Simulation summary

| compound | space group | case | theory | remark | result |
|---|---|---|---|---|---|
| HfO2/SiO2 on Si0.5Ge0.5(001) strained to Si | - | Si atom (bonded to 1 F at 1.60 Å, 1 O at 1.62 Å, 1 Si at 2.32 Å and 1 Ge at 2.37 Å; bonded to the added F; 0.5 Å into the Si0.5Ge0.5 from the Si0.5Ge0.5/SiO2 interface at the channel's lower face) at a Si dangling bond (backed by one Ge, one O and one Si) with added F (charge 0; 0.2 Å into the amorphous SiO2 from the Si0.5Ge0.5/SiO2 interface at the channel's lower face) in a stack | HSE06 ΔSCF | atoms' shifts narrowly missed their lab check; one small model of the interface; the alloy is an ordered stand-in; the frozen core made Si's shifts 12% too large in test molecules | core-level Si 2p binding-energy shift (relative to the mean line inside the Si0.5Ge0.5 without the defect) 1.85 eV |
| compressively strained SiO$_2$/Si(001) (1.5% biaxial) | - | Si atom (bonded to 4 Si at 2.34 to 2.56 Å; 2.1 Å from the defect's centre; 6.3 Å into the Si from the interface) at a Si vacancy (charge -2; 7.7 Å into the Si from the interface) in a stack | PBEsol ΔSCF on HSE06 geometries | atoms' shifts narrowly missed their lab check; one small model of the interface; the frozen core made Si's shifts 12% too large in test molecules | core-level Si 2p binding-energy shift (relative to the same atom without the defect) -0.84 eV; initial-state part of the Si 2p shift (relative to the same atom without the defect) -0.71 eV; final-state (screening) part of the Si 2p shift (relative to the same atom without the defect) -0.13 eV |
| h-BN | P6$_3$/mmc, #194 | boron–silicon complex (B$_{\mathrm{N}}$–Si$_{\mathrm{B}}$), at the measured lattice, charge +1, atom: Si with 3 N at 1.70 to 1.92 Å and 1 B at 1.85 Å, part of the defect | HSE06 ΔSCF on r2SCAN geometries | such values missed their lab check; the frozen core may make Si's shifts 10 to 20% too large | core-level Si 2p binding-energy shift (relative to Si on B's site at charge +1) -0.87 eV |
| SiO$_2$ with an underlying Si$_3$N$_4$ layer | - | Si atom (bonded to 3 N at 1.72 to 1.79 Å and 1 Si at 2.29 Å; bonded to the added Si; 6.2 Å into the amorphous Si3N4 from the interface) at interstitial Si (charge -2; 5.8 Å into the amorphous Si3N4 from the interface) in a stack | r2SCAN ΔSCF on HSE06 geometries | atoms' shifts narrowly missed their lab check; one small model of the interface; includes a wider rearrangement of the stack; a bond of the stack has broken; the frozen core made Si's shifts 12% too large in test molecules | core-level Si 2p binding-energy shift (relative to the mean line inside the amorphous Si3N4 without the defect) -1.67 eV |
| pseudomorphic Si$_{0.75}$Ge$_{0.25}$/Si(001) | - | Si atom (bonded to 3 Si at 2.35 to 2.40 Å; 2.1 Å from the defect's centre; 7.6 Å into the Si from the other interface) at a Si vacancy (charge -1; spin moment 1 μB; 7.5 Å into the Si from the interface) in a stack | PBEsol ΔSCF on HSE06 geometries | atoms' shifts narrowly missed their lab check; one small model of the interface; the mean of any spin-split line; includes a move of the unpaired electrons, which photoemission may not show; the frozen core made Si's shifts 12% too large in test molecules | core-level Si 2p binding-energy shift (relative to the same atom without the defect) -0.83 eV |
| HfO$_2$ (monoclinic, (001) orientation) on SiO$_2$ (amorphous) | - | Si atom (bonded to 4 O at 1.58 to 1.80 Å; 3.1 Å from the defect's centre; 3.8 Å into the amorphous SiO2 from the interface) at an O vacancy (charge +2; 2.0 Å into the amorphous SiO2 from the interface) in a stack | HSE06 ΔSCF | atoms' shifts narrowly missed their lab check; one small model of the interface; atoms move off their sites; the frozen core made Si's shifts 12% too large in test molecules | core-level Si 2p binding-energy shift (relative to the same atom without the defect) 1.94 eV |
| ZrO$_2$/SiO$_2$ on a (001)-oriented silicon substrate | - | Si atom (bonded to 3 O at 1.62 to 1.66 Å and 1 Si at 2.51 Å; 1.2 Å from the defect's centre; 2.5 Å into the amorphous SiO2 from the Si/SiO2 interface at the channel's upper face) at an O vacancy (charge 0; 2.2 Å into the amorphous SiO2 from the Si/SiO2 interface at the channel's upper face) in a stack | r2SCAN ΔSCF on HSE06 geometries | atoms' shifts narrowly missed their lab check; one small model of the interface; the frozen core made Si's shifts 12% too large in test molecules | core-level Si 2p binding-energy shift (relative to the same atom without the defect) -0.75 eV |
| 4H-SiC | - | sulfur–fluorine complex (S$_{\mathrm{C}}$–F$_{\mathrm{i}}$), 4H polytype, charge -1, on the C site with 4 Si at 1.88 to 1.90 Å, atom: Si with 3 C at 1.85 to 1.86 Å, 1 S at 2.30 Å and 3 Si at 2.53 to 2.55 Å, 2.3 Å from the defect | r2SCAN ΔSCF | such values missed their lab check; the frozen core may make Si's shifts 10 to 20% too large | core-level Si 2p binding-energy shift (relative to the same site in the perfect crystal) -1.20 eV; core-level Si 2p binding-energy shift (relative to the mean over Si's sites in the perfect crystal) -1.22 eV; initial-state part of the Si 2p shift (relative to the same site in the perfect crystal) -0.72 eV; final-state (screening) part of the Si 2p shift (relative to the same site in the perfect crystal) -0.48 eV |
| α-quartz SiO2 | P3221 | C on O's site next to interstitial K, charge -1, atom: Si with 3 O at 1.64 to 1.68 Å and 1 C at 1.75 Å, part of the defect | PBEsol ΔSCF on r2SCAN geometries | such values missed their lab check; the frozen core may make Si's shifts 10 to 20% too large | core-level Si 2p binding-energy shift (relative to the perfect crystal) -1.91 eV |
| SiO2 on the polar faces of 4H-SiC | - | Si atom (bonded to 2 O at 1.59 to 1.67 Å, 1 C at 2.02 Å and 1 Si at 2.63 Å; 1.4 Å from the defect's centre; 1.5 Å into the amorphous SiO2 from the interface at the C face (000-1) of 4H-SiC) at an O vacancy (charge 0; 2.5 Å into the amorphous SiO2 from the interface at the C face (000-1) of 4H-SiC) in a stack | HSE06 ΔSCF | atoms' shifts narrowly missed their lab check; one small model of the interface; the frozen core made Si's shifts 12% too large in test molecules | core-level Si 2p binding-energy shift (relative to the same atom without the defect) -0.40 eV |
| interface model of orthorhombic Hf$_{0.5}$Zr$_{0.5}$O$_2$(100) on a-SiO$_2$ | - | Si atom (bonded to 4 O at 1.58 to 1.64 Å; 3.9 Å from the defect's centre; 0.5 Å into the amorphous SiO2 from the interface) at interstitial H (charge +1; 1.0 Å into the amorphous SiO2 from the interface) in a stack | HSE06 ΔSCF | atoms' shifts narrowly missed their lab check; one small model of the interface; the alloy is an ordered stand-in; the frozen core made Si's shifts 12% too large in test molecules | core-level Si 2p binding-energy shift (relative to the same atom without the defect) 0.11 eV |
| pseudomorphic Si0.5Ge0.5 on Si(001) | - | Si atom (bonded to 3 Si at 2.35 to 2.39 Å; 2.1 Å from the defect's centre; 0.7 Å into the Si0.5Ge0.5 from the interface) at a Si vacancy (charge -1; spin moment 1 μB; 2.1 Å into the Si0.5Ge0.5 from the interface) in a stack | r2SCAN ΔSCF on HSE06 geometries | atoms' shifts narrowly missed their lab check; one small model of the interface; the mean of any spin-split line; includes a move of the unpaired electrons, which photoemission may not show; the frozen core made Si's shifts 12% too large in test molecules | core-level Si 2p binding-energy shift (relative to the mean line inside the Si0.5Ge0.5 without the defect) -0.87 eV |
| SiO$_2$/Si$_{0.75}$Ge$_{0.25}$(110) stack with the Si$_{0.75}$Ge$_{0.25}$ coherently strained to silicon | - | Si atom (bonded to 3 Si at 2.35 to 2.37 Å; 0.0 Å from the defect's centre; 0.6 Å into the Si0.75Ge0.25 from the interface) at a Si dangling bond (backed by three Si, a centre of the Pb family) (charge -1; 0.6 Å into the Si0.75Ge0.25 from the interface) in a stack | r2SCAN ΔSCF on HSE06 geometries | atoms' shifts narrowly missed their lab check; one small model of the interface; the frozen core made Si's shifts 12% too large in test molecules | core-level Si 2p binding-energy shift (relative to the same atom without the defect) -1.52 eV |
| Hf$_{0.5}$Zr$_{0.5}$O$_2$/SiO$_2$ on a (001)-oriented silicon substrate | - | Si atom (bonded to 3 O at 1.66 to 1.69 Å and 1 Zr at 3.09 Å; 1.4 Å from the defect's centre; 0.2 Å into the amorphous SiO2 from the SiO2/Hf0.5Zr0.5O2 interface nearest the channel's lower face) at an O vacancy (charge 0; 0.9 Å into the amorphous Hf0.5Zr0.5O2 from the SiO2/Hf0.5Zr0.5O2 interface nearest the channel's lower face) in a stack | PBEsol ΔSCF on HSE06 geometries | atoms' shifts narrowly missed their lab check; one small model of the interface; a final state kept from drawing electrons into an empty level; the frozen core made Si's shifts 12% too large in test molecules | core-level Si 2p binding-energy shift (relative to the same atom without the defect) -1.38 eV; initial-state part of the Si 2p shift (relative to the same atom without the defect) -0.64 eV; final-state (screening) part of the Si 2p shift (relative to the same atom without the defect) -0.74 eV |
| HfO$_2$/SiO$_2$/strained-Si$_{0.75}$Ge$_{0.25}$(001) stack (Si in-plane lattice parameter) | - | Si atom (bonded to 1 O at 1.61 Å, 1 Cl at 2.06 Å and 2 Ge at 2.36 Å; bonded to the added Cl; 0.4 Å into the Si0.75Ge0.25 from the Si0.75Ge0.25/SiO2 interface at the channel's lower face) at a Si dangling bond (backed by two Ge and one O) with added Cl (charge 0; 0.5 Å into the amorphous SiO2 from the Si0.75Ge0.25/SiO2 interface at the channel's lower face) in a stack | r2SCAN ΔSCF on HSE06 geometries | atoms' shifts narrowly missed their lab check; one small model of the interface; the alloy is an ordered stand-in; the frozen core made Si's shifts 12% too large in test molecules | core-level Si 2p binding-energy shift (relative to the mean line inside the Si0.75Ge0.25 without the defect) 1.79 eV |
| Si$_2$N$_2$O/Si(001) | - | Si atom (bonded to 1 H at 1.48 Å, 2 N at 1.64 to 1.71 Å and 1 O at 1.77 Å; 2.3 Å from the defect's centre; 3.7 Å into the amorphous Si2N2O from the interface) at an N vacancy (charge +1; 2.7 Å into the amorphous Si2N2O from the interface) in a stack | PBEsol ΔSCF on HSE06 geometries | atoms' shifts narrowly missed their lab check; one small model of the interface; atoms move off their sites; the frozen core made Si's shifts 12% too large in test molecules | core-level Si 2p binding-energy shift (relative to the same atom without the defect) 0.90 eV; initial-state part of the Si 2p shift (relative to the same atom without the defect) 1.15 eV; final-state (screening) part of the Si 2p shift (relative to the same atom without the defect) -0.25 eV |
| 4H-SiC(0001) with an overlayer of Al$_2$O$_3$ | - | Si atom (bonded to 4 C at 1.87 to 1.94 Å; 3.0 Å from the defect's centre; 3.4 Å into the 4H-SiC from the interface at the Si face (0001) of 4H-SiC) at interstitial H (charge +1; 4.6 Å into the 4H-SiC from the interface at the Si face (0001) of 4H-SiC) in a stack | PBEsol ΔSCF on HSE06 geometries | atoms' shifts narrowly missed their lab check; one small model of the interface; the frozen core made Si's shifts 12% too large in test molecules | core-level Si 2p binding-energy shift (relative to the same atom without the defect) 0.80 eV; initial-state part of the Si 2p shift (relative to the same atom without the defect) 0.80 eV; final-state (screening) part of the Si 2p shift (relative to the same atom without the defect) 0.00 eV |
| amorphous SiO$_2$ sandwiched between TiN(001) electrodes with 1.7 additional O atoms/nm² | - | Si atom (bonded to 2 O at 1.63 to 1.71 Å, 1 N at 1.76 Å and 1 Si at 2.56 Å; 1.4 Å from the defect's centre; 2.0 Å into the amorphous SiO2 from the electrode's outer plane) at an O vacancy (2.0 Å into the amorphous SiO2 from the electrode's outer plane) in a stack | r2SCAN ΔSCF | atoms' shifts narrowly missed their lab check; one small model of the interface; the frozen core made Si's shifts 12% too large in test molecules | core-level Si 2p binding-energy shift (relative to the same atom without the defect) -0.79 eV |
| Si$_3$N$_4$/Al$_{0.25}$Ga$_{0.75}$N system (polar Al$_{0.25}$Ga$_{0.75}$N orientations) | - | Si atom (bonded to 4 N at 1.68 to 1.88 Å; 2.4 Å from the defect's centre; 4.4 Å into the amorphous Si3N4 from the interface at the N face (000-1) of Al0.25Ga0.75N) at an N vacancy (charge +3; 5.3 Å into the amorphous Si3N4 from the interface at the N face (000-1) of Al0.25Ga0.75N) in a stack | PBEsol ΔSCF on HSE06 geometries | atoms' shifts narrowly missed their lab check; one small model of the interface; includes a wider rearrangement of the stack; atoms move off their sites; the frozen core made Si's shifts 12% too large in test molecules | core-level Si 2p binding-energy shift (relative to the same atom without the defect) 1.05 eV; initial-state part of the Si 2p shift (relative to the same atom without the defect) 1.07 eV; final-state (screening) part of the Si 2p shift (relative to the same atom without the defect) -0.02 eV |
| amorphous SiO2 on monolayer MoS2 | - | Si atom (bonded to 3 O at 1.63 to 1.65 Å and 1 Si at 2.43 Å; 1.4 Å from the defect's centre; 7.1 Å into the amorphous SiO2 from the interface) at an O vacancy (charge 0; 7.6 Å into the amorphous SiO2 from the interface) in a stack | PBEsol ΔSCF on HSE06+D3(BJ) geometries | atoms' shifts narrowly missed their lab check; one small model of the interface; the frozen core made Si's shifts 12% too large in test molecules | core-level Si 2p binding-energy shift (relative to the mean line inside the amorphous SiO2 without the defect) -0.62 eV; initial-state part of the Si 2p shift (relative to the mean line inside the amorphous SiO2 without the defect) -0.11 eV; final-state (screening) part of the Si 2p shift (relative to the mean line inside the amorphous SiO2 without the defect) -0.51 eV |
| Si$_4$O$_5$N$_2$/Si(001) | - | Si atom (bonded to 2 O at 1.62 to 1.64 Å and 2 N at 1.70 to 1.78 Å; bonded to the added O; 3.5 Å into the amorphous Si4O5N2 from the interface) at an N dangling bond (backed by two Si) with O in place of the N (charge 0; 3.6 Å into the amorphous Si4O5N2 from the interface) in a stack | HSE06 ΔSCF | atoms' shifts narrowly missed their lab check; one small model of the interface; the frozen core made Si's shifts 12% too large in test molecules | core-level Si 2p binding-energy shift (relative to the same atom without the defect) 0.37 eV |
| HfO$_2$/Si(001) | - | Si atom (bonded to 3 Si at 2.33 to 2.47 Å; 3.8 Å from the defect's centre; 4.3 Å into the Si from the interface) at a Si vacancy (charge 0; 4.6 Å into the Si from the interface) in a stack | PBEsol ΔSCF on HSE06 geometries | atoms' shifts narrowly missed their lab check; one small model of the interface; atoms move off their sites; the defect has rebonded away from its first site; the frozen core made Si's shifts 12% too large in test molecules | core-level Si 2p binding-energy shift (relative to the mean line inside the Si without the defect) 0.30 eV; initial-state part of the Si 2p shift (relative to the mean line inside the Si without the defect) 0.51 eV; final-state (screening) part of the Si 2p shift (relative to the mean line inside the Si without the defect) -0.21 eV |
| SiO2 on the polar faces of GaN | - | Si atom (bonded to 3 O at 1.62 to 1.65 Å and 1 Ga at 2.49 Å; 2.9 Å from the defect's centre; 1.7 Å into the amorphous SiO2 from the interface at the Ga face (0001) of GaN) at an O vacancy with added H (charge -1; 0.9 Å into the amorphous SiO2 from the interface at the Ga face (0001) of GaN) in a stack | HSE06 ΔSCF | atoms' shifts narrowly missed their lab check; one small model of the interface; atoms move off their sites; the frozen core made Si's shifts 12% too large in test molecules | core-level Si 2p binding-energy shift (relative to the mean line inside the amorphous SiO2 without the defect) -2.05 eV |
| GaAs | - | silicon–tin complex (Si$_{\mathrm{As}}$–Sn$_{\mathrm{Ga}}$), charge 0, atom: Si with 3 Ga at 2.38 Å and 1 Sn at 2.53 Å, part of the defect | r2SCAN ΔSCF | such values missed their lab check; one k-point can split like atoms by about 0.3 eV; the frozen core may make Si's shifts 10 to 20% too large | core-level Si 2p binding-energy shift (relative to Si on Ga's site at charge +1) -2.45 eV; initial-state part of the Si 2p shift (relative to Si on Ga's site at charge +1) -2.38 eV; final-state (screening) part of the Si 2p shift (relative to Si on Ga's site at charge +1) -0.07 eV |
| baddeleyite-type HfO$_2$ | - | silicon–tantalum complex (Si$_{\mathrm{Hf}}$–Ta$_{\mathrm{Hf}}$), charge +1, atom: Si with 4 O at 1.64 to 1.72 Å, part of the defect | r2SCAN ΔSCF | such values missed their lab check; the frozen core may make Si's shifts 10 to 20% too large | core-level Si 2p binding-energy shift (relative to Si on Hf's site at charge 0) 0.13 eV; initial-state part of the Si 2p shift (relative to Si on Hf's site at charge 0) 0.12 eV; final-state (screening) part of the Si 2p shift (relative to Si on Hf's site at charge 0) 0.01 eV |
| a-Al$_2$O$_3$/a-SiO$_2$ stack | - | Si atom (bonded to 4 O at 1.59 to 1.64 Å; bonded to the added O; 1.8 Å into the amorphous SiO2 from the interface) at interstitial O (charge 0; 0.4 Å into the amorphous SiO2 from the interface) in a stack | PBEsol ΔSCF on HSE06 geometries | atoms' shifts narrowly missed their lab check; one small model of the interface; includes a wider rearrangement of the stack; atoms move off their sites; a lower structure may be missing; the frozen core made Si's shifts 12% too large in test molecules | core-level Si 2p binding-energy shift (relative to the same atom without the defect) 0.30 eV; initial-state part of the Si 2p shift (relative to the same atom without the defect) 0.32 eV; final-state (screening) part of the Si 2p shift (relative to the same atom without the defect) -0.02 eV |
| cubic Y$_2$O$_3$ | Ia-3, #206 | silicon–hydrogen complex (Si$_{\mathrm{Y}}$–H$_{\mathrm{i}}$), charge 0, on the Y site with 6 O at 2.28 Å, atom: Si with 1 H at 1.45 Å and 3 O at 1.68 Å, part of the defect | r2SCAN ΔSCF | such values missed their lab check; the frozen core may make Si's shifts 10 to 20% too large | core-level Si 2p binding-energy shift (relative to Si on Y's site at charge +1) -0.80 eV; initial-state part of the Si 2p shift (relative to Si on Y's site at charge +1) -0.74 eV; final-state (screening) part of the Si 2p shift (relative to Si on Y's site at charge +1) -0.06 eV |
| HfO2/SiO2 on Si(001) | - | Si atom (bonded to 3 O at 1.66 to 1.69 Å and 1 Hf at 2.75 Å; 1.5 Å from the defect's centre; 0.9 Å into the amorphous SiO2 from the SiO2/HfO2 interface nearest the channel's upper face) at an O vacancy (charge 0; 0.5 Å into the amorphous SiO2 from the SiO2/HfO2 interface nearest the channel's upper face) in a stack | r2SCAN ΔSCF on HSE06 geometries | atoms' shifts narrowly missed their lab check; one small model of the interface; the frozen core made Si's shifts 12% too large in test molecules | core-level Si 2p binding-energy shift (relative to the same atom without the defect) -1.92 eV |